First-principles data

Task: estimate the r2SCAN result for interstitial nitrogen in orthorhombic TiSi in Pnma (most stable position, N coordination: 4 Ti + 2 Si).
Answer: shortest N-Ti distance 1.95 Å, shortest N-Si distance 2.09 Å and distance of N from the nearest ideal Ti site 1.79 Å